| compound | symmetry | functional | magnetization M [μB per atom] |
|---|---|---|---|
| scheelite-type SrWO4 | - | r²SCAN | 0.00 |
| Ruddlesden–Popper NaLaTiO4 | - | r²SCAN | 0.00 |
| La2Pd5Ge2 | P4/mmm, #123 | r²SCAN | 0.00 |
| TlCaCl3 | Cmcm | r2SCAN+rVV10 | 0.00 |
| Mg8In7SbSe16S4 | P3m1, #156 | HSE06+D3 | 0.00 |
| Si6O11(C4H10N2)(OH)2 | C2/c, #15 | HSE06 | 0.00 |
| Cu16MgCd7Si8S32 | Cm, #8 | HSE06 | 0.00 |
| Ca2CeO4 | Pbam, #55 | r²SCAN | 0.00 |